Computed values

B2 HfCo in Pm-3m; GGA-PBEsol (remark: doubtful); total magnetic moment per atom 0.31 Bohr magnetons per atom